Calculated properties

formula & space group & theory & remark & energy relative to the C2 order [meV/atom] \\
\hline
ordered Ta0.5Nb0.5P & P1 & PBEsol & doubtful: it includes the strain energy of another functional's geometry & -0.134 \\